* Sc2HfNiCu2Al3 in Amm2, (010) surface, 17.9 Å film: mBEEF (remark: doubtful: it includes the strain energy of another functional's geometry) surface energy γ 1.72 J/m2
* NbRh4Al5 in P4/mmm, (110) surface, 4.2 Å film: HSE06 hybrid DFT (remark: doubtful: it includes the strain energy of another functional's geometry) surface energy γ 2.07 J/m2
* BaCrO₄(100) surface in No. 62, 9.0 Å thick layer: HSE06 hybrid DFT surface energy γ 0.43 J/m2
* FePt₂Ni(100) surface in No. 119, 7.4 Å thick layer: EAM (force field) surface energy γ 2.54 J/m2
* Sr₂ZnPAs(100) surface in No. 36, 6.3 Å thick layer: r2SCAN meta-GGA surface energy γ 0.97 J/m2
* WRuNi₂(100) surface in No. 119, 5.5 Å thick layer: HSE06 hybrid DFT (remark: doubtful: it includes the strain energy of another functional's geometry) surface energy γ 3.16 J/m2
* Sc2ZrPd in P4/mmm, (110) surface, 4.6 Å film: HSE06 hybrid DFT (remark: doubtful: it includes the strain energy of another functional's geometry) surface energy γ 1.22 J/m2
* YbFeGe in C2/m, (010) surface, 8.2 Å film: DFT (PBEsol) surface energy γ 1.53 J/m2
* Ru₃Ir(100) surface in No. 44, 6.8 Å thick layer: r2SCAN meta-GGA surface energy γ 3.56 J/m2
* CuFeSb(100) surface in No. 129, 3.8 Å thick layer: PET-OMat-S (machine-learned potential) surface energy γ 0.87 J/m2
* RbNaS(100) surface in No. 129, 4.7 Å thick layer: DFT (PBEsol) surface energy γ 0.28 J/m2
* ScFeC2 in P4/nmm, (100) surface, 5.0 Å film: DFT (PBEsol) surface energy γ 2.46 J/m2